Calculated properties

DFT (PBE) predicts that a 2D sheet of SnZrS₄ (+1% in-plane uniaxial strain perpendicular to the shortest lattice vector) (remark: without LO-TO splitting) has a highest optical phonon frequency at Γ of 334 cm^-1.